DFT results

Mg5Pd2In4 (space group P21/c) | r2SCAN meta-GGA | theoretical density: 5.75 g/cm^3 | energy above the lowest-energy combination of other phases: 7 meV/atom | cohesive energy per atom: 2.77 eV per atom | N(E_F): 0.34 per eV per atom
Sr2Sn3O8 (space group P63mc) | r2SCAN meta-GGA | theoretical density: 5.43 g/cm^3 | energy above the lowest-energy combination of other phases: 126 meV/atom | cohesive energy per atom: 4.99 eV per atom
Al2SbP (space group I-42d) | r²SCAN+rVV10 | theoretical density: 3.52 g/cm^3 | energy above the lowest-energy combination of other phases: 36 meV/atom | cohesive energy per atom: 3.90 eV per atom
BaMg2(AsO4)2 (space group R-3) | r2SCAN meta-GGA | theoretical density: 4.55 g/cm^3 | energy above the lowest-energy combination of other phases: -21 meV/atom | cohesive energy per atom: 4.96 eV per atom